Computed values

tetragonal germania, tungsten in an interstitial position by DFT (r2SCAN) (remark: the spin is unsure; a lower state may be missing) → unpaired electrons (charge +4) 0.0, unpaired electrons (charge +3) 1, unpaired electrons (charge +2) 2
disilicon dinitride oxide (space group Cmc2_1), boron in an interstitial position by DFT (r2SCAN) (remark: the spin is unsure; a lower state may be missing) → unpaired electrons (charge +3) 0.0, unpaired electrons (charge +2) 1, unpaired electrons (charge +1) 0.0, unpaired electrons (charge 0) 1, unpaired electrons (charge -1) 0.0, unpaired electrons (charge -2) 1
wurtzite aluminum nitride (space group P6_3mc), phosphorus in an interstitial position by DFT (r2SCAN) (remark: the spin is unsure; a lower state may be missing) → unpaired electrons (charge +5) 0.0, unpaired electrons (charge +3) 0.0, unpaired electrons (charge +1) 0.0, unpaired electrons (charge 0) 1, unpaired electrons (charge -1) 0.0, local moment on the P atom (charge 0, in its PAW sphere) 0.30 μB
β-silicon nitride, barium atom occupying a silicon lattice site by DFT (r2SCAN) → unpaired electrons (charge -1) 1, unpaired electrons (charge -2) 0.0
alpha-stannous oxide (space group P4/nmm), chromium in an interstitial position by r²SCAN+rVV10 (remark: a lower state may be missing) → unpaired electrons (charge +1) 3, local moment on the Cr atom (charge +1, in its PAW sphere) 2.71 μB
ScAl7N8 (space group Cm), chromium atom occupying a scandium lattice site, an ordered alloy by DFT (r2SCAN) → unpaired electrons (charge +3) 0.0, unpaired electrons (charge +2) 1, unpaired electrons (charge +1) 2, unpaired electrons (charge 0) 3, unpaired electrons (charge -1) 4, unpaired electrons (charge -2) 5
monoclinic ZrO2 (space group P21/c), interstitial Ar by DFT (r2SCAN) (remark: the spin is unsure; a lower state may be missing) → unpaired electrons (charge +2) 0.0, unpaired electrons (charge 0) 0.0, unpaired electrons (charge -1) 1, local moment on the Ar atom (charge -1, in its PAW sphere) -0.01 μB
ceria (cerium dioxide), zinc in an interstitial position by DFT (r2SCAN) (remark: a lower state may be missing) → unpaired electrons (charge +2) 0.0, unpaired electrons (charge +1) 1
indium gallium zinc oxide (space group R3m), calcium atom occupying an indium lattice site by DFT (r2SCAN) → unpaired electrons (charge 0) 1, unpaired electrons (charge -1) 0.0
copper(I) oxide (space group Pn-3m), iron in an interstitial position by DFT (r2SCAN) (remark: a lower state may be missing) → unpaired electrons (charge +2) 4, unpaired electrons (charge +1) 3, local moment on the Fe atom (charge +2, in its PAW sphere) 3.13 μB, local moment on the Fe atom (charge +1, in its PAW sphere) 2.97 μB
rutile magnesium fluoride, oxygen in an interstitial position by DFT (r2SCAN) (remark: the spin is unsure; a lower state may be missing) → unpaired electrons (charge +2) 2, unpaired electrons (charge +1) 1, unpaired electrons (charge 0) 0.0, unpaired electrons (charge -1) 1, local moment on the O atom (charge +2, in its PAW sphere) 1.12 μB, local moment on the O atom (charge +1, in its PAW sphere) 0.63 μB
2H-tungsten disulphide, tin atom occupying a sulfur lattice site by r²SCAN+rVV10 (remark: the spin is unsure) → unpaired electrons (charge +1) 1, unpaired electrons (charge -1) 1, unpaired electrons (charge -2) 0.0, local moment on the Sn atom (charge +1, in its PAW sphere) 0.11 μB, local moment on the Sn atom (charge -1, in its PAW sphere) 0.13 μB
corundum (aluminum oxide), argon in an interstitial position by DFT (r2SCAN) (remark: the spin is unsure; a lower state may be missing; the guest may have taken a host atom's site) → unpaired electrons (charge +2) 0.0
ζ-niobium(V) oxide, aluminum in an interstitial position by DFT (r2SCAN) (remark: a lower state may be missing) → unpaired electrons (charge +3) 0.0, unpaired electrons (charge +2) 1
α-calcium fluoride, nitrogen atom occupying a fluorine lattice site by DFT (r2SCAN) (remark: the spin is unsure) → unpaired electrons (charge +3) 1, unpaired electrons (charge +2) 0.0, unpaired electrons (charge +1) 1, unpaired electrons (charge 0) 2, unpaired electrons (charge -1) 1, unpaired electrons (charge -2) 0.0
tetragonal BTO (space group P4mm), ruthenium in an interstitial position by DFT (r2SCAN) (remark: the perfect host is probably unstable at 0 K; the spin is unsure; a lower state may be missing) → unpaired electrons (charge +4) 4, unpaired electrons (charge +3) 3, unpaired electrons (charge +2) 2, unpaired electrons (charge +1) 1, unpaired electrons (charge 0) 0.0, local moment on the Ru atom (charge +4, in its PAW sphere) 2.50 μB